{"formula": "Ga on Al's site near the interface of amorphous Al2O3 on amorphous InGaZnO4", "case": "2.0 Å into the amorphous Al2O3 from interface 2, at a site bonded to 4 O", "xc": "r2SCAN meta-GGA", "remark": "one site in one model; shallow levels aren't counted", "stable charge state q for any E_F in the a-InGaZnO₄ gap [e]": 0.00}
{"formula": "O-vacancy defect with H and F added, near the a-SiO₂/a-InGaZnO₄ heterointerface", "case": "a-InGaZnO₄ side of interface 1, d = 6.4 Å", "xc": "r2SCAN meta-GGA", "remark": "one site in one model; shallow levels aren't counted", "stable charge state q for any E_F in the a-InGaZnO₄ gap [e]": 2}